Calculated properties

I_{As} in ordered AlSb0.5As0.5 (P-4m2) (chemically ordered alloy, growth conditions giving the lowest formation energy, Δμ(I) = -1.06 eV, Δμ(As) = -1.22 eV with respect to elemental I and As) was studied in r2SCAN+rVV10 with HSE06 band edges + a hydrogenic model with r2SCAN's band mass (remark: not converged with the cell's size; not checked against measurements), where its E_f(q = +1, EF = E_VBM) equals 1.37 eV and its E_f(q = 0, EF = E_VBM) equals 2.68 eV.
Within DFT-HSE06, H_{O} in tetragonal hafnium oxide (Δμi = 0 for all elements, relative to the elemental phases) (remark: not checked against measurements) is found to have an E_f(q = +1, EF = E_VBM) of 0.37 eV.
Within r2SCAN with HSE06 band edges, Pb_{Y} in rhombohedral yttrium oxyfluoride (dopant-favourable growth limit, (Δμ_Pb, Δμ_Y) = (-1.39, -8.27) eV with respect to the elements) (remark: not checked against measurements) is found to have an E_f(q = +1, EF = E_VBM) of -0.96 eV, an E_f(q = -1, EF = E_VBM) of 3.70 eV and a defect formation energy at mid-gap of 0.38 eV.
Within r2SCAN+rVV10 with HSE06 band edges, Pb_{Mo} in 2H-molybdenum diselenide (P63/mmc) (dopant-favourable growth limit, (Δμ_Pb, Δμ_Mo) = (-1.33, -2.27) eV with respect to the elements) (remark: not checked against measurements) is found to have an E_f(q = +1, EF = E_VBM) of 4.28 eV, an E_f(q = 0, EF = E_VBM) of 4.38 eV, an E_f(q = -1, EF = E_VBM) of 4.93 eV, an E_f(q = -2, EF = E_VBM) of 5.91 eV and a defect formation energy at mid-gap of 4.24 eV.
Sc_{Zr} in monoclinic zirconia (dopant-favourable growth limit, (Δμ_Sc, Δμ_Zr) = (-8.01, -9.04) eV with respect to the elements) was studied in r2SCAN with HSE06 band edges (remark: not checked against measurements), where its E_f(q = +1, EF = E_VBM) equals 0.77 eV.
Be_{Mo} in rhombohedral molybdenum disulfide (dopant-favourable growth limit, (Δμ_Be, Δμ_Mo) = (-2.47, -2.97) eV with respect to the elements) was studied in r2SCAN+rVV10 with HSE06 band edges (remark: a lower state may be missing; not checked against measurements), where its E_f(q = -1, EF = E_VBM) equals 4.73 eV, its E_f(q = -2, EF = E_VBM) equals 5.66 eV and its defect formation energy at mid-gap equals 4.01 eV.
Within r2SCAN+rVV10 with HSE06 band edges, interstitial Ag in galena (PbS) (Fm-3m) (in the growth that favours it most, with chemical potentials relative to the elements of 0 eV for Ag) (remark: a lower state may be missing; not checked against measurements) is found to have an E_f(q = +1, EF = E_VBM) of 0.97 eV and a defect formation energy at mid-gap of 1.37 eV.
Er_{Al} in zinc-blende aluminum phosphide (F-43m) (dopant-favourable growth limit, (Δμ_Er, Δμ_Al) = (-2.17, 0) eV with respect to the elements) was studied in r2SCAN with HSE06 band edges (remark: the defect may not keep this charge in a larger cell; the guest's 4f shell is frozen; not checked against measurements), where its E_f(q = -1, EF = E_VBM) equals 5.04 eV.
Si_{i} in ordered Ga0.25Al0.75P (P-43m) (ordered structure, atoms exchanged with the bulk elements) was studied in DFT-HSE06 (remark: a lower state may be missing; the guest may have taken a host atom's site; not checked against measurements), where its E_f(q = +4, EF = E_VBM) equals 0.49 eV.
Within r2SCAN with HSE06 band edges, Zr_{Si} in zircon-type hafnium silicate (dopant-favourable growth limit, (Δμ_Zr, Δμ_Si) = (-1.96, -0.01) eV with respect to the elements) (remark: not converged with the cell's size; an unsure finite-size correction; not checked against measurements) is found to have an E_f(q = +4, EF = E_VBM) of 1.16 eV, an E_f(q = +3, EF = E_VBM) of 1.11 eV and an E_f(q = -4, EF = E_VBM) of 30.01 eV.
Within r2SCAN+rVV10 with HSE06 band edges + a hydrogenic model with r2SCAN's band mass, Er_{Mg} in ordered Mg0.5Zn0.5Se (P-4m2) (ordered alloy, Δμ_Er = 0 eV and Δμ_Mg = 0 eV relative to the elemental phases) (remark: the guest's 4f shell is frozen; not checked against measurements) is found to have an E_f(q = 0, EF = E_VBM) of 0.57 eV.
Within r2SCAN+rVV10 with HSE06 band edges, interstitial Co in zinc-blende InSb (F-43m) (in the growth that favours it most, with chemical potentials relative to the elements of 0 eV for Co) (remark: an unsure finite-size correction; a lower state may be missing; not checked against measurements) is found to have an E_f(q = +1, EF = E_VBM) of 1.49 eV and a defect formation energy at mid-gap of 1.67 eV.